DFT results

| compound | system | method | remark | quadrupole coupling C_Q of ¹¹⁵In [MHz] |
|---|---|---|---|---|
| InGaZnO4 in a low-density amorphous state at 5.53 g/cm³ | In atom (bonded to 6 O; 2.90 Å from the defect) at interstitial H (charge +1; as a hydroxyl; nearest metals Ga at 2.3 Å, In at 2.8 Å, In at 2.9 Å, In at 3.2 Å and In at 3.3 Å) | HSE06 on r2SCAN geometries | such values missed their lab check, which had only other elements; a learned potential made the glass | -100 |